Computed values

Calculations on SnCuMg₂ (F-43m, No. 216) with WC (remark: doubtful) yield a mean Fermi speed of 9.737 10⁵ m/s.

Calculations on Cs₂SeI₄ (I4/mmm, No. 139) (biaxially strained by +1.2% in the (001) plane) with hybrid DFT (HSE06) yield a mean atomic volume of 55 Å³ per atom.

Calculations on Ti4AlGe (I422) with DFT-PBEsol yield an enthalpy of formation of -0.4 eV atom⁻¹.

With DFT-PBEsol, we obtain for akimotoite (MgSiO₃) (R-3, No. 148) a mass density of 3.773 g/cm3, a mean distance to the closest neighbouring atom of 1.818 Å, a cell parameter a of 4.748 Å, a unit cell dimension c of 13.58 Å and an average Si-site bond length (6 nearest neighbors) of 1.803 Å. As measured, MgSiO3 (R-3) has a density of 3813 kg/m³, or 3.813 g/cm³ (ilmenite) and a = 4.72, c = 13.52 Å (ilmenite).

Calculations on Na₃SbTe₃ (R3m, No. 160) with evGW0@PBEsol yield a calculated energy gap of 1.4 eV.

Calculations on Ga₃Rh₂Ir (P4/mmm, No. 123) with PET-OMat-S (machine-learned potential) yield an enthalpy of formation of -0.6 eV atom⁻¹.

Calculations on ScB3N4 (P-4m2) with r2SCAN+D3(BJ) yield an enthalpy of formation of -1.0 eV atom⁻¹.

With LDA (VWN), we obtain for SnNi (P6₃/mmc, No. 194) a density of electronic states g(E) within roughly 0.2 eV on either side of the Fermi level of 0.529 states/eV per atom and a mean Fermi speed of 6.971 10⁵ m/s.